{"formula": "K3OI(110)/Mg3Nb6O11(11-20)", "xc": "r2SCAN+rVV10", "work of separation [J/m^2]": 1.55, "minimum interfacial distance [Å]": 1.87, "interface dipole [eV]": -4.23}
{"formula": "TaSi2(10-10)/LaCuOS(102)", "xc": "r2SCAN+rVV10", "remark": "this method failed a lab check: work of separation", "work of separation [J/m^2]": 2.03}
{"formula": "Zr3GeO8(001)/TeO3(01-12)", "xc": "r2SCAN+rVV10", "work of separation [J/m^2]": 2.47, "minimum interfacial distance [Å]": 1.92, "interface dipole [eV]": -1.56}
{"formula": "I41md TaAs(103) on I41md NbAs(103)", "xc": "r2SCAN+rVV10", "work of separation [J/m^2]": 2.30, "minimum interfacial distance [Å]": 2.74, "Φ(TaAs) − Φ(NbAs) [eV]": -0.0293}
{"formula": "tetragonal YSi2(103)/TaAs2(10-1)", "xc": "r2SCAN+rVV10", "work of separation [J/m^2]": 1.19, "minimum interfacial distance [Å]": 2.35, "Φ(YSi2) − Φ(TaAs2) [eV]": -0.706}
{"formula": "MgPd(110)/ErMg(110)", "xc": "r2SCAN+rVV10", "work of separation [J/m^2]": 2.39, "minimum interfacial distance [Å]": 2.74, "Φ(MgPd) − Φ(ErMg) [eV]": 0.458}
{"formula": "Ru2Si(010)/CaGeN2(100)", "xc": "r2SCAN+rVV10", "remark": "this method failed a lab check: work of separation", "work of separation [J/m^2]": 3.44}
{"formula": "Fm-3m ZrN(100) on Pm-3m FeNi3(100)", "xc": "r2SCAN+rVV10", "work of separation [J/m^2]": 3.08, "minimum interfacial distance [Å]": 2.53, "Φ(ZrN) − Φ(FeNi3) [eV]": -2.70}
{"formula": "Fm-3m Al(111) on C2/c Bi2Ti4O11(20-1), fit 3", "xc": "r2SCAN+rVV10", "remark": "this method failed a lab check: work of separation", "work of separation [J/m^2]": 0.802}
{"formula": "F-43m CdS(110) on F-43m TiNiSn(110)", "xc": "r2SCAN+rVV10", "work of separation [J/m^2]": 2.12, "minimum interfacial distance [Å]": 2.23, "interface dipole [eV]": 0.309}
{"formula": "ZrSi2(010)/SrCuAs(10-10)", "xc": "r2SCAN+rVV10", "remark": "this method failed a lab check: work of separation", "work of separation [J/m^2]": 1.80}
{"formula": "P63/mmc Sr(0001) on Cmc21 Zn2PN3(100)", "xc": "r2SCAN+rVV10", "remark": "this method failed a lab check: work of separation", "work of separation [J/m^2]": 1.52}
{"formula": "AgInS2(101)/Cu2O(110)", "xc": "r2SCAN+rVV10", "work of separation [J/m^2]": 1.01, "minimum interfacial distance [Å]": 2.10, "interface dipole [eV]": 0.314}
{"formula": "Mo3Ga(100)/Ca2V2O7(100)", "xc": "r2SCAN+rVV10", "remark": "this method failed a lab check: work of separation", "work of separation [J/m^2]": 1.70}
{"formula": "P63mc GaN(10-10) on Pmc21 AlInN2(110) [wurtzite (10-10)], fit 2", "xc": "r2SCAN+rVV10", "work of separation [J/m^2]": 3.77, "minimum interfacial distance [Å]": 1.92, "interface dipole [eV]": 0.453}
{"formula": "ScAuSn(110)/BaO(100)", "xc": "r2SCAN+rVV10", "work of separation [J/m^2]": 1.08, "minimum interfacial distance [Å]": 1.90, "interface dipole [eV]": 2.77}